Formula  Space group  Case  Functional  γ$_{surf}$ [J m⁻²]
trigonal Bi$_3$TeS$_2$  P-3m1  (0001) surface  r2SCAN+D4  0.12